## interstitial H near the Si(001)/Si3N4 interface, bonded to 1 N (charge +1) or 1 Si (charge -1), 1.0 Å into Si from interface 1
HSE06 results
remark: one site in one model; one charge is only metastable; this method missed its lab check
transition level above valence band of Si (+1/0): 1.17 eV
transition level below conduction band of Si (+1/0): -0.04 eV
transition level above valence band of amorphous Si3N4 (+1/0): 2.68 eV
transition level below conduction band of amorphous Si3N4 (+1/0): 1.76 eV

## zinc-blende AlAs, Ti substitutional on Al (Ti(Al))
r2SCAN results
remark: the spin is unsure
unpaired electrons (charge +1): 0.0
unpaired electrons (charge 0): 1
unpaired electrons (charge -1): 2
local moment on the Ti atom (charge 0, in its PAW sphere): 0.90 μB
local moment on the Ti atom (charge -1, in its PAW sphere): 1.48 μB

## Re solute atom at the Σ9 (114) symmetric tilt grain boundary about the [1-10] axis in body-centred cubic Mo, A = 0.84 nm² per solute
r2SCAN results
remark: only its sign was checked against measurements
Rice-Wang change in the work of separation per solute atom (negative if embrittling) (solute at its most stable site on either fracture surface): 0.44 eV
change in the work of separation per area (solute at its most stable site on either fracture surface): 0.08 J/m²

## amorphous In-Zn mixed oxide with a molar In-to-Zn ratio of 1:1, In atom (neighbours O at 2.08, 2.15, 2.16 and 2.19 Å; H at 1.85 Å; nearest metal Zn at 2.97 Å; 1.85 Å from the defect) at an O vacancy holding two H (charge +2; as one H on metal and a hydroxyl; the missing O was bonded to 2 In and 1 Zn; nearest metals Zn at 1.9 Å, In at 2.0 Å, In at 2.3 Å, In at 3.2 Å and In at 3.4 Å)
HSE06 on r2SCAN geometries results
remark: such values missed their lab check, which had only other elements; a learned potential made the glass
quadrupole coupling C_Q of ¹¹⁵In: 110 MHz
field-gradient asymmetry η: 0.35